Calculated properties

Calculations on the point defect Ga(Ge) in kesterite-type Ag2ZnGeSe4 (1 out of 5) with HSE06 (remark: doubtful: it includes the strain energy of another functional's geometry) yield a substitution energy of -0.02 eV.
Calculations on a rubidium substitutional on potassium (site 1 of 2) in rhombohedral K2ScTlCl6 (R3) (1 of 8 replaced) with HSE06 (remark: doubtful: it includes the strain energy of another functional's geometry) yield a substitution energy of 0.01 eV.